DFT results

r²SCAN run on Nb₃TiO₈ [Cmmm], -1.5% [010] uniaxial strain finished: near-Fermi-level density of states (DOS, window half-width ≈ 0.4 eV) = 0.395 states/eV per atom, E_strain = 4.016 meV atom⁻¹, uniaxial stress (+ tensile, − compressive) = -7.218 GPa
revTPSS run on TiVW₂N₂ [C222₁], under biaxial strain of -3% in the (001) plane finished: near-Fermi-level density of states (DOS, window half-width ≈ 0.4 eV) = 0.413 states/eV per atom
LDA run on Mn₃Pt [P4̄m2] finished: near-Fermi-level density of states (DOS, window half-width ≈ 0.4 eV) = 1.181 states/eV per atom, maximum local spin moment = 2.081 μB [lab value: Mn3Pt (cubic, Pm-3m): ordered moment = 3 μB (for Mn, 77 K)]
r²SCAN run on Ti3C2Si [P63/mmc] finished: near-Fermi-level density of states (DOS, window half-width ≈ 0.4 eV) = 0.298 states/eV per atom